Simulation summary

Cu6TiGeSe8 [F-43m] by DFT (r2SCAN) => ε″ (interband, 3 eV) 4.9, ε″ (interband, 5 eV) 7.1
LaCuSi [P-6m2] by DFT (r2SCAN) => ε″ (interband, 3 eV) 10, ε″ (interband, 5 eV) 9.1
Ti<sub>3</sub>Ga<sub>2</sub>Al<sub>3</sub> [Pmmm] by DFT (r2SCAN) => ε″ (interband, 0.5 eV) 48, ε″ (interband, 0.75 eV) 38, ε″ (interband, 1 eV) 27, ε″ (interband, 1.25 eV) 26, ε″ (interband, 1.5 eV) 23, ε″ (interband, 2 eV) 21
LaPd<sub>7</sub>As<sub>2</sub> [I4/mmm] by DFT (r2SCAN) => ε″ (interband, 3 eV) 13, ε″ (interband, 5 eV) 8.7
Hf<sub>3</sub>Zr<sub>3</sub>CuSb<sub>2</sub> [P-62m] by DFT (r2SCAN) => ε″ (interband, 0.5 eV) 32, ε″ (interband, 0.75 eV) 32, ε″ (interband, 1 eV) 30, ε″ (interband, 1.25 eV) 29, ε″ (interband, 1.5 eV) 27, ε″ (interband, 2 eV) 20
Ag<sub>2</sub>Au<sub>9</sub>Ge [P4/mmm] by DFT (r2SCAN) => ε″ (interband, 0.5 eV) 160, ε″ (interband, 0.75 eV) 76, ε″ (interband, 1 eV) 40, ε″ (interband, 1.25 eV) 23, ε″ (interband, 1.5 eV) 16, ε″ (interband, 2 eV) 11
Mg<sub>2</sub>Ag<sub>5</sub>Sn [I4/mmm] by DFT (r2SCAN) => ε″ (interband, 0.5 eV) 114, ε″ (interband, 0.75 eV) 75, ε″ (interband, 1 eV) 52, ε″ (interband, 1.25 eV) 26, ε″ (interband, 1.5 eV) 19, ε″ (interband, 2 eV) 11
BaSrAuSi<sub>3</sub> [Fmmm] by DFT (r2SCAN) => ε″ (interband, 0.5 eV) 16, ε″ (interband, 0.75 eV) 23, ε″ (interband, 1 eV) 11, ε″ (interband, 1.25 eV) 8.6, ε″ (interband, 1.5 eV) 12, ε″ (interband, 2 eV) 14